First-principles data

Within rev-vdW-DF2, the elementary step *H2O2 → 2 *OH on Mo(110) in the presence of 2.9 preadsorbed (CH3)3CN species per nm² (slab area 1.75 × 10⁻¹⁴ cm² per cell) (remark: this method missed its lab check on clean surfaces' barriers; no saddle, as the path falls straight to the products; a reactant or product has no intact minimum) is found to have a height of the proposed path's energy maximum above the individually adsorbed products of 5.36 eV and an energy of the highest point on the proposed path relative to the gas-phase reactant of -0.72 eV.
the bond-breaking step O3* → O2* + oxygen adatom on iridium (211) with a preadsorbed CH2CHCH2 density of 1.8 nm⁻² (slab area 1.09 × 10⁻¹⁴ cm² per cell) was studied in r²SCAN+rVV10//rev-vdW-DF2 (remark: the same calculation in rev-vdW-DF2 missed its lab check on clean surfaces' barriers; no saddle, as the path falls straight to the products), where its height of the proposed path's energy maximum above the individually adsorbed products equals 2.96 eV and its energy of the highest point on the proposed path relative to the gas-phase reactant equals -3.94 eV.
Within rev-vdW-DF2, the reaction SiH2Cl2* → SiHCl2* + H* on Ni/Si-terminated NiSi(111) precovered with 1.9 (Cp) per nm² (1.54 nm² cell) (remark: this method missed its lab check on clean surfaces' barriers; getting through the layer probably has a higher barrier; no saddle, as the path falls straight to the products; the top lies below the separated reactants or products) is found to have a height of the proposed path's energy maximum above the individually adsorbed products of 1.35 eV and an energy of the highest point on the proposed path relative to the gas-phase reactant of -0.47 eV.
O3(ads) → O2(ads) + O(ads) on Me-amd-precovered (2.4 nm⁻²) Ru(10-15) (1.69 nm² cell, Me-amd: N,N'-dimethylacetamidinate) was studied in r²SCAN+rVV10//rev-vdW-DF2 (remark: the same calculation in rev-vdW-DF2 missed its lab check on clean surfaces' barriers; an adsorbed state may be short-lived; it may split as it lands; no saddle, as the path falls straight to the products; a reactant or product has no intact minimum), where its height of the proposed path's energy maximum above the individually adsorbed products equals 3.30 eV.
Within RPBE//rev-vdW-DF2, the CuI* dissociation step to Cu* + I* on θ-phase CuAl2(001), Al termination, 6.8 CH3 per nm² precoverage (slab area 1.46 × 10⁻¹⁴ cm² per cell) (remark: the surface itself rearranges; the layer rearranges into a higher form than its reference, and a lower one may exist; an adsorbed atom has sunk below the surface; no saddle, as the path falls straight to the products) is found to have a height of the proposed path's energy maximum above the individually adsorbed products of 0.22 eV.